Calculated properties

r2SCAN run on AlFeMnMoV in R3m, No. 160 finished: closest V–Mn contact distance = 2.56 Å, closest Mn–Fe contact distance = 2.58 Å, closest Mo–Fe contact distance = 2.58 Å, closest Fe–Al contact distance = 2.59 Å
r2SCAN run on Hf₃B₂Bi in P6₃/mmc, No. 194 finished: closest Hf–B contact distance = 2.32 Å, closest Hf–Bi contact distance = 3.14 Å
r2SCAN run on FeZn₄Se₅ in R3m, No. 160 finished: closest Fe–Se contact distance = 2.45 Å, closest Zn–Se contact distance = 2.45 Å
r²SCAN+rVV10 run on InPd₄Sb₁₂ in Im3̄, No. 204 finished: closest Pd–Sb contact distance = 2.70 Å, closest In–Sb contact distance = 3.58 Å